1. InGaZnO4 (amorphous, low density, 5.24 g/cm³), O atom (neighbours Zn at 2.00 Å (which has 4 O), In at 2.04 Å (4 O), In at 2.08 Å (5 O)), sample 8, generated by quenching, no defect introduced, smeared by 1 eV, energy axis anchored to the peak position measured for ZnO: LAK with a full core hole on r2SCAN geometries (remark: such values missed their lab check; a learned potential made the glass) onset energy of the oxygen K-edge NEXAFS spectrum at the 0.25 Mb level 530.94 eV, center of gravity of the O K-edge absorption from 528 to 548 eV 538.31 eV, O K-edge XAS peak position (1st of 2 peaks) 532.6 eV, energy position of oxygen K-edge XANES peak 2 of 2 539.4 eV
2. Fe(110) slab with an adatom, reaction FeCl2(PMe3)* → FeCl2(PMe3)(g) at the added Fe atom (originally bonded to 4 Fe), 1.44 nm² slab cell: rev-vdW-DF2//r2SCAN+rVV10 (remark: not checked against measurements; a ligand lies nearer to the terrace than to the adatom; a state may be metastable) desorption energy of the volatile etch product 3.89 eV
3. H diffusion along the (10-12)[1-210] symmetric tilt grain boundary in hcp Ru: RPBE (remark: the same calculation in r2SCAN missed its lab check) H interstitial migration barrier along [1-210] 0.27 eV, H interstitial migration barrier along [10-1-1] 0.71 eV
4. Ga/TiN(100) (single adatom, bare surface): transition-state theory on rev-vdW-DF2 with r2SCAN+rVV10's prefactor (remark: the same calculation in r2SCAN+rVV10 missed its lab check on barriers; the program warned about an electronic state) single-path hopping rate in the most favourable direction at 25 °C 1.6e+07 s⁻¹, single-path hopping rate in the most favourable direction at 100 °C 1.6e+08 s⁻¹, single-path hopping rate in the most favourable direction at 250 °C 2.4e+09 s⁻¹, single-path hopping rate in the most favourable direction at 400 °C 1e+10 s⁻¹